Calculated properties

CsRb3S2 [P21/m] was studied in HSE, where its theoretical direct band gap equals 3.22 eV.
BeMgBaP2 [P3m1] was studied in HSE, where its theoretical direct band gap equals 2.28 eV.
ScNaTe2 [P-3m1] was studied in HSE, where its theoretical direct band gap equals 1.33 eV.
Within HSE, ZnKAs [P63/mmc] is found to have a theoretical direct band gap of 1.24 eV.